First-principles data

formula; system; functional; remark; O K-edge absorption onset at a cross section of 0.25 Mb [eV]; O K-edge XAS intensity-weighted average energy (IWAE, 528–548 eV) [eV]; photon energy of the 1st of 5 absorption maxima at the oxygen K edge [eV]; O K-edge NEXAFS peak energy (2nd peak out of 5) [eV]; energy of the 3rd of 5 absorption maxima at the oxygen K edge [eV]; E_peak (O K-edge XAS, peak 4 of 5) [eV]
amorphous InGaZnO4 of low density (5.24 g/cm³); "O atom (neighbours Zn at 1.87 Å (which has 3 O), Zn at 1.98 Å (4 O), Zn at 2.08 Å (4 O), In at 2.20 Å (3 O); 2.55 Å from the defect) at an O vacancy (charge 0; the missing O was bonded to 3 In and 1 Zn; nearest metals In at 1.5 Å, In at 2.0 Å, Zn at 2.8 Å, In at 2.8 Å and In at 3.3 Å), 1 eV broadening, energy scale calibrated to ZnO's measured peak"; r2SCAN with half a core hole; "such values missed their lab check; a learned potential made the glass"; 531.74; 538.54; 533.5; 536.6; 538.2; 540.7